{"compound": "Hg3Se2Te", "space_group": "No. 164", "method": "PET-OMat-S (machine-learned potential)", "mean atomic volume [Å3/atom]": 26.0}
{"compound": "Sm10CrZn3", "space_group": "P63/mmc", "method": "PBE", "mean atomic volume [Å3/atom]": 28.2}